Simulation summary

Crystal, Space group, Case, Theory, Remark, Result
Zr4NbZn5, P4/mmm, "(110) surface plane, film thickness 4.8 Å", DFT (r2SCAN), -, mean distance to the nearest neighbour 2.797 Å; distance between the film's outermost nuclei 3.248 Å; shortest distance between two atoms 2.730 Å
Cs4Re6Se13, C2/c, "tungsten-for-rhenium substitution (site 2 of 3), 1 out of 12", hybrid DFT (HSE06), doubtful: it includes the strain energy of another functional's geometry, substitution energy 0.51 eV
GaAlNP, Pmn21, "neutral Ga-on-P antisite, 32-atom cell", sX-LDA, -, computed widest gap near the Fermi level 0.405 eV; computed gap between filled and empty levels 0.405 eV
Sr4CaTe5, I4/mmm, "(110) surface, 6.6 Å film", r2SCAN+D4, -, ionization energy 4.91 eV